Calculated properties

m-ZrO2, (N_O–Sc_Zr) defect complex, charge +1, spin 1/2, on the O site with 3 Zr at a mean 2.09 Å, about C1 symmetry, nucleus: Zr with 7 O at 2.08 to 2.28 Å, 3.14 Å from the atom with the most spin by DD-PBE0 on HSE06 geometries -> quadrupole interaction constant eQV_zz/h for zirconium-91 -44.7 MHz, net unpaired spin inside the atomic Voronoi polyhedron 0.008 electrons
atomic H adsorbed on Ru(10-15) precovered with 1.2 dmbd per nm², 1.69 nm² cell, dmbd: 2,3-dimethylbutadiene by RPBE//rev-vdW-DF2 (remark: the same calculation in rev-vdW-DF2 missed its lab check on clean surfaces) -> formation energy w.r.t. H2 gas -0.57 eV
thermal (non-plasma) ALD of TiSi2 on the Si/Ti-terminated C54-TiSi2(131) surface (lattice axes a < b < c), TiBr4 first, then SiCl4, then H2, doses: 10 Pa for 2 s then 100 Pa for 10 s then 100 Pa for 10 s, with 5 s purges by a mean-field microkinetic model on optB88-vdW//rev-vdW-DF2 (worse than guessing on published processes) (remark: this model missed its lab check; some by-products' volatility is assumed; no growth of TiSi2; that may be false, as this functional puts deposition too far uphill) -> net number of Si atoms deposited per unit area per cycle at 100 °C 0.00 atoms/nm², net number of Ti atoms deposited per unit area per cycle at 100 °C 0.00 atoms/nm², net number of Si atoms deposited per unit area per cycle at 200 °C 0.00 atoms/nm², net number of Ti atoms deposited per unit area per cycle at 200 °C 0.00 atoms/nm², net number of Si atoms deposited per unit area per cycle at 300 °C 0.00 atoms/nm², net number of Ti atoms deposited per unit area per cycle at 300 °C 0.00 atoms/nm²
GaN(0001), with three F for every four top Ga atoms, after adsorbing 7.6 HF per nm², removal of one surface atom as NH3(g), 1.05 nm² cell by r2SCAN+rVV10 (remark: not checked against measurements; a rebuilt layer, which a real surface needn't reach; an upper bound; the polar slab has an unscreened field) -> E_rem, lowest value among the sites found, any ligands sourced from the surface 2.16 eV
β-Si3N4(0001) with 6.0 NH2 and 6.0 NH per nm², band of the symmetric N-H stretch of weakly hydrogen-bonded NH2 bonded to Si (2 modes per cell) at the reacting site after the step N-H* + HfBr4 → N-HfBr3* + HBr, 1.5 nm² cell by r2SCAN+rVV10 (remark: not checked against measurements; the product may have lower forms) -> out-of-plane IR intensity per cell 29 km/mol
individual Zn adatom on a bare (100)-oriented cubic TaN substrate with structural distortion, no reaction with the surface by DFT-PBEsol (remark: the same calculation in r2SCAN+rVV10 missed its lab check; a soft, vacancy-free slab, unlike the real crystal) -> energy released on adsorbing a free atom from vacuum (positive if exothermic) 0.69 eV
otherwise H-passivated Si(001)-(2×1) surface, band of the symmetric Ge-H stretch of GeH3 bonded to Sn (one mode per cell) at the reacting site after the step Ge2H6(g) → GeH3* + GeH3* (at the two atoms of one dimer (bare Si and bare Sn)), A_cell = 2.4 nm² by rev-vdW-DF2 (remark: the product may have lower forms) -> mean bond length ⟨r⟩ of the stretching bonds 1.541 angstrom
amorphous 2:1:2 indium-gallium-zinc oxide, Zn atom (bonded to 4 O and 1 H; to 5 O without the defect; 1.86 Å from the defect) at an O vacancy holding one H (charge +1; as H on metal; the missing O was bonded to 2 Ga and 1 Zn; nearest metals Ga at 1.7 Å, Zn at 2.1 Å, Ga at 2.8 Å, Zn at 2.9 Å and In at 3.4 Å) by DFT (r2SCAN) (remark: not checked against measurements; a learned potential made the glass; includes a lasting rearrangement of the glass; without the cell's charged background, about 0.2 eV higher per unit of positive charge; with the core hole its sign may differ) -> Zn 1s BE shift (initial state only) vs. mean Zn BE of the defect-free film 0.40 eV, initial-state Zn 1s core-level binding energy shift relative to the same atom in the defect-free structure 0.59 eV